{"formula": "GdCo2B2C", "sg": "I4/mmm", "case": "(100) surface, 5.3 Å film", "xc": "PBEsol", "average distance from each atom to its closest neighbor [angstrom]": 1.819, "film thickness measured between the outermost atomic centers [angstrom]": 3.763, "shortest interatomic distance [angstrom]": 1.461}
{"formula": "4H-SnS2", "sg": "P63mc", "case": "Au substituting for Sn, 1 in 18", "xc": "r2SCAN+rVV10", "cell length a [angstrom]": 3.664, "unit-cell parameter c [angstrom]": 11.91, "average nearest-neighbor distance at the 6-coordinate dopant site [angstrom]": 2.509, "relative variation of the volume per atom [%]": -0.443}
{"formula": "O8SiTi3", "sg": "Pm, monoclinic", "case": "neutral O monovacancy (site 5 of 8), 24-site supercell", "xc": "PBEsol", "average outward displacement of the defect's nearest neighbors [angstrom]": -0.011, "maximum change in position of a host atom [angstrom]": 0.332}
{"formula": "Li2NbO6Ta", "sg": "P4mm, tetragonal", "case": "Nb-site Ti, substitution level 1/4", "xc": "r2SCAN", "cell spin magnetic moment [μB]": 1, "largest atomic spin magnetic moment [μB]": 0.201}
{"formula": "Hf5CoZn4", "sg": "P4/mmm", "case": "(110) surface, 4.6 Å film", "xc": "r2SCAN+rVV10", "remark": "doubtful: it includes the strain energy of another functional's geometry", "surface formation energy [J/m^2]": 2.10}
{"formula": "Ga5Mn2", "sg": "P4/mbm, tetragonal", "case": "(100)-oriented surface, film 13.0 angstroms in thickness", "xc": "r2SCAN", "remark": "doubtful: it includes the strain energy of another functional's geometry", "surface formation energy [J/m^2]": 1.12}
{"formula": "Co4Ir2NiRh", "sg": "P4/mmm, tetragonal", "xc": "LDA", "electronic DOS in a window of about ±0.4 eV centered on the Fermi energy [states/eV per atom]": 1.697, "DOS spin polarization near E_F [%]": -9.48, "largest atomic spin magnetic moment [μB]": 1.148}
{"formula": "Ag2GaY8", "case": "(100)-oriented film, ≈8-Å-thick layer with the outermost Ag substituted by Li, indices in the ordered crystal's lattice basis", "xc": "r2SCAN", "calculated band gap [eV]": 0.00}
{"formula": "Mg2SiO4", "sg": "Fd-3m", "case": "Mo substituting for Mg, 1 in 16", "xc": "PBEsol", "ΔE_sub [eV]": 5.16}
{"formula": "Nowotny–Juza AsLiZn", "case": "(110)-oriented surface, film 16.6 angstroms in thickness", "xc": "rev-vdW-DF2", "ionization energy [eV]": 4.15}
{"formula": "AuCaGaIn", "sg": "Cmc2_1, orthorhombic", "case": "(110)-oriented surface, film 8.3 angstroms in thickness", "xc": "r2SCAN", "surface formation energy [J/m^2]": 0.93}
{"formula": "CuNiZr4", "sg": "I422, tetragonal", "case": "Zr-site Hf, substitution level 1/16", "xc": "r2SCAN", "cell length a [angstrom]": 6.565, "unit-cell parameter c [angstrom]": 5.180, "average nearest-neighbor distance at the 15-coordinate dopant site [angstrom]": 3.163, "relative variation of the volume per atom [%]": -0.198}
{"formula": "NbRu2RhAl2", "sg": "P4mm", "xc": "MACE-MPA-0 (machine-learned potential)", "lowest q = 0 optical phonon frequency ν_opt (minus sign if imaginary) [cm⁻¹]": 97.49}
{"formula": "CoGe2Zr3", "sg": "Pnma, orthorhombic", "case": "(100)-oriented surface, film 5.3 angstroms in thickness", "xc": "HSEsol", "WF [eV]": 4.12}
{"formula": "BiAt", "sg": "C2/m", "case": "Pb substituting for Bi (5-fold site), 1 in 12", "xc": "rVV10", "ΔE_sub [eV]": -0.10}
{"formula": "BaCdOSe", "sg": "P6_3mc, hexagonal", "case": "Cd-site In, substitution level 1/8", "xc": "r2SCAN+D4", "remark": "doubtful: the moment doesn't fit the electron count, so bands are partly filled on this k-mesh", "calculated largest eigenvalue gap in the neighborhood of the Fermi level [eV]": 1.690, "calculated HOMO-LUMO energy gap ΔE_HL [eV]": 0.000}
{"formula": "Ge3N8SiZr2", "sg": "R3m, rhombohedral", "case": "Si-site Sn, substitution level 1/4", "xc": "r2SCAN", "calculated largest eigenvalue gap in the neighborhood of the Fermi level [eV]": 1.619, "calculated HOMO-LUMO energy gap ΔE_HL [eV]": 1.619}
{"formula": "NiAgCu2", "sg": "R-3m", "xc": "EAM (force field)", "Voigt–Reuss–Hill shear modulus [GPa]": 29.34, "E_Hill [GPa]": 81.11, "elastic stiffness coefficient c11 [GPa]": 158.0, "elastic stiffness coefficient c12 [GPa]": 90.03, "elastic stiffness coefficient c13 [GPa]": 83.81, "elastic stiffness coefficient c33 [GPa]": 207.4}
{"formula": "Br6CaTh", "sg": "Pmma, orthorhombic", "case": "atomically thin sheet, 2 layers thick", "xc": "r2SCAN+D3(BJ)", "remark": "doubtful: the cell may not be fully relaxed", "EA [eV]": 4.16}
{"formula": "MgNbZn2", "sg": "P4/mmm", "case": "neutral Zn vacancy, 32-atom cell", "xc": "vdW-DF-cx", "electronic DOS in a window of about ±0.4 eV centered on the Fermi energy [states/eV per atom]": 0.369}
{"formula": "AuNi3Zr8", "sg": "C222, orthorhombic", "case": "Ni-site Cu (site 1 of 3), substitution level 1/9", "xc": "MACE-MPA-0 (machine-learned potential)", "ΔE_sub [eV]": 0.68}
{"formula": "GeMnPt", "sg": "P-6m2, hexagonal", "case": "(11-20)-oriented surface, film 6.4 angstroms in thickness", "xc": "MS-B86bl", "electronic DOS in a window of about ±0.2 eV centered on the Fermi energy [states/eV per atom]": 0.428, "DOS spin polarization near E_F [%]": 0.95, "largest atomic spin magnetic moment [μB]": 4.012}
{"formula": "Rh2Y2Zn", "sg": "Immm, orthorhombic", "case": "(010)-oriented surface, film 11.6 angstroms in thickness", "xc": "PBEsol", "WF [eV]": 3.58}
{"formula": "CaPd5Sc4", "sg": "P4/mmm, tetragonal", "xc": "HSE06", "electronic DOS in a window of about ±0.2 eV centered on the Fermi energy [states/eV per atom]": 0.437}